DFT results

hybrid DFT (HSE06) predicts that K2MgTiTe4 [I-42m] has a ΔE_f of -1.01 eV/atom.
LMBJ gives Cd2Zn6S5Se3 [P3m1] an electron effective mass of 0.29 mₑ.